Calculated properties

Q: What does vdW-DF-cx give for SnGeSi14C4 in No. 6 (remark: doubtful: it includes the strain energy of another functional's geometry)?
A: The ΔH_mix relative to GeSi7C2 (R3m) and SnSi7C2 (R3m) is -1.906 meV per atom.